CaIrO3-type manganese metagermanate, neutral germanium vacancy (V_{Ge}), relative to the pure elements, supercell of 30 atoms by r²SCAN (remark: not the ground state; doubtful: two programs disagree under PBEsol) => energy of formation 3.02 eV
zinc oxide (space group R3m, rhombohedral), substitutional nitrogen impurity at the oxygen site (N_{O}) (site 3 of 4), 25% N doping by GGA-PBEsol (remark: doubtful) => net spin magnetisation per cell 0.237 μB, largest atomic spin magnetic moment 0.144 μB
Hf3S2SeTe3 (space group P31m, trigonal) by r2SCAN+D3(BJ) => lattice parameter a 6.614 angstrom, c lattice constant 6.439 angstrom
SiSTe (space group P21/c, monoclinic), sheet, 1-layer by rev-vdW-DF2 => E_form -0.28 eV/atom
Cs2CeIBr5 (space group Cm, monoclinic) by DD-r2SCANH => calculated band gap Eg 3.07 eV
ordered FeS0.5Te0.375Se0.125 (space group I4mm, tetragonal) by PBEsol+DMFT => largest persistent d-electron local moment in the paramagnet 0.382 μB, largest unscreened (instantaneous) d-shell local moment 1.840 μB
Na2SnBr4 (space group Cmmm), neutral Br vacancy (4-fold site), 28-atom cell by optB86b-vdW => net spin magnetisation per cell 1 μB, largest atomic spin magnetic moment 0.224 μB
La3B4 (100) surface (space group Immm, orthorhombic), 7.9 Å thick film by r²SCAN => density of electronic states g(E) within roughly 0.2 eV on either side of the Fermi level 0.606 states/eV per atom